amorphous SiO2 with 4.1 OH per nm², reaction [C4H9O3P]H* + Hf(MeCp)2Me(OMe) → [C4H9O3P]Hf(MeCp)2(OMe)* + CH4 (Hf(MeCp)2Me(OMe) = methoxo(methyl)bis(methylcyclopentadienyl)hafnium) at a full inhibitor layer of butylphosphonic acid (bound by BuPO3H2 + OH* → PC4H10O3* + H2O; 3.4 per nm²), 1.45 nm² cell, gas at 10 Pa by transition-state theory on rev-vdW-DF2//r²SCAN+rVV10 (remark: not checked against measurements; a spectator ligand has slipped on or left its metal; from a constrained structure, not a true saddle; one patch of a glass that a learned potential made; the slab has a lower form; the top may be a constrained point on the way into the layer; with estimated vibrations) -> log10(k_rev/s⁻¹) at 250 °C -11.8
bare (110) face of tungsten, reaction Hf(NMe2)4 → Hf(NMe2)3* + NMe2* (Hf(NMe2)4 = tetrakis(dimethylamido)hafnium) at a full inhibitor layer of chlorotrimethylsilane (bound by SiMe3Cl → SiC3H9* + Cl*; 2.0 per nm²), 1.48 nm² of surface per supercell by optB88-vdW//r²SCAN+rVV10 (remark: not checked against measurements; from a constrained structure, not a true saddle; the inhibitors move aside, over an unknown barrier) -> transition-state level, with the zero of energy at the separated reactants -0.20 eV, activation barrier from the adsorbed state 0.93 eV, ΔE‡ shift of the TS level by the inhibitor (inhibited − uninhibited, best site on each) 2.76 eV
reaction Ru(cymene)(tmm)* + O* → Ru(CH2C(CH)CH2)(cymene)* + OH* on Ru(0001), cymene: p-cymene, tmm: trimethylenemethane by optB88-vdW//rev-vdW-DF2 (remark: this method puts whole depositions too far uphill) -> ΔrE for separately adsorbed species -2.17 eV
a-InGaZnO4 (low density, 4.75 g/cc), In atom (bonded to 5 O at 2.08 to 2.16 Å), pristine structure from quench run 4 by HSE06 on r²SCAN geometries (remark: such values missed their lab check, which had only other elements; a learned potential made the glass) -> ¹¹⁵In quadrupolar coupling constant C_Q 253 MHz